Computed values

α-cristobalite SiO2(101) slab with 4.9 single Si–OH groups per square nanometer of surface, reaction O-H* + BMe3 → O-BMe2* + CH4 (first ligand exchange), 1.63 nm² cell by HSE06-D3(BJ)//r²SCAN+rVV10 (remark: r2SCAN+rVV10 missed its lab check on barriers) → barrier height ΔE‡ referenced to the adsorbed reactant state 0.95 eV, transition-state energy relative to the separated reactants 0.55 eV, reverse barrier height measured from the adsorbed product state 2.23 eV, largest energy rise from any state to any later state along the reaction coordinate, including product desorption 0.95 eV
Si(100)-2×1 with the dangling bond of every dimer atom saturated by one H, etch step (*Si)2SiH2 → the surface without it + SiH2(g) (SiH2 leaving; once the site has reacted with 1 H2), 1.18 nm² cell by RPBE//r²SCAN+rVV10 (remark: r2SCAN+rVV10 missed its lab check on barriers; no saddle was found) → activation energy 3.87 eV